Calculated properties

GGA-PBEsol predicts that a (110) film of CaScZnGa (about 7 Å thick, with La for the outermost Ca) has a density of states within about 0.2 eV of the Fermi level of 0.863 states/eV per atom. r²SCAN+rVV10 predicts that a La2YNi2B2N3(1 0 0) slab (space group I4/mmm, tetragonal) (5.5 Å film) (remark: doubtful) has a density of states within about 0.2 eV of the Fermi level of 0.478 states/eV per atom. r²SCAN predicts that a NbV5(10-10) slab (space group P-3m1, trigonal) (14.8 Å film) has a density of states within about 0.2 eV of the Fermi level of 1.525 states/eV per atom. r²SCAN predicts that SrPtAuSn2 (space group P4/nmm) (remark: doubtful) has a density of states within about 0.2 eV of the Fermi level of 0.356 states/eV per atom. r²SCAN gives a Co2ZnAl3(1 0 1) slab (space group P4/mmm, tetragonal) (10.9 Å film) a density of states within about 0.2 eV of the Fermi level of 0.301 states/eV per atom, a spin polarisation near the Fermi level of 27.04 % and a largest spin moment on one atom of 1.510 μB. HSE predicts that a Ru3Co3Ni2Al4(1 0 0) slab (space group P2/m, monoclinic) (18.2 Å film) has a density of states within about 0.2 eV of the Fermi level of 0.341 states/eV per atom, a spin polarisation near the Fermi level of -3.71 % and a largest spin moment on one atom of 1.774 μB. r²SCAN+SOC predicts that a ZrIn2(0 0 1) slab (space group I41/amd, tetragonal) (20.3 Å film) has a density of states within about 0.2 eV of the Fermi level of 0.359 states/eV per atom. HSE predicts that a Ni3Ag3Sn2(11-20) slab (space group R-3m, rhombohedral) (4.3 Å film) has a density of states within about 0.2 eV of the Fermi level of 0.232 states/eV per atom.